First-principles data

Crystal & Functional & Remark & Result \\
\hline
gas-phase reaction WF5 + NH3 → WF4(NH2) + HF & CCSD(T)//ωB97M-V & not checked against measurements; the reactants first form a complex; the barrier from the reactants' complex may be much higher & enthalpy of activation at 298 K (one step, relative to separated reactants) -12.8 kJ/mol \\
gas-phase reaction ZnH(tBu) → ZnH2 + Me2C=CH2 & ωB97M(2)//PBE0-D3(BJ) & not checked against measurements & ΔH‡ (298 K), one step 189.7 kJ/mol \\